Calculated properties

At the DFT (r2SCAN) level, YPTe (space group Pnma) shows a formation energy of -1.30 eV/atom.
At the r2SCAN+rVV10 level, C3H10N2O3 (space group P21/c) shows a formation energy of -0.60 eV/atom.
At the DFT (r2SCAN) level, Sr2InZrS5 (space group Cmc21) shows a formation energy of -1.77 eV/atom.
According to r2SCAN+rVV10, PdVTe2 (space group Pmna) has a formation energy of -0.37 eV/atom.